At the one-shot HSE06 on r2SCAN+rVV10 orbitals and geometries level, a free-standing (101) film of 6 cation layers cut from tetragonal (P42/nmc) HfO2 (indexed on a 3.6 × 3.6 × 5.2 Å cell, bare, doped with 2 Al for Hf and 1 O vacancy per 45 Å² cell, dopants in the middle layers) (remark: not checked against measurements; the doped film is only metastable) shows a solution energy (taking up corundum and giving off monoclinic HfO2) of 1.060 eV per Al.
At the PBEsol on r2SCAN+rVV10 geometries level, a freestanding (001)-oriented ZrO2 thin film 6 cation layers thick, cut from the ferroelectric orthorhombic Pca2_1 phase (polar axis c, 1×2 cell, with 2 × (OH⁻ added on the positive face and H⁺ added on the negative face), doped with 1 Al for Zr and 1 interstitial H per 53 Å² cell, dopants in the outermost cation layer at the polarization's negative face) (remark: not checked against measurements) shows a solution energy (taking up corundum and H2O and giving off monoclinic ZrO2) of -0.785 eV per Al.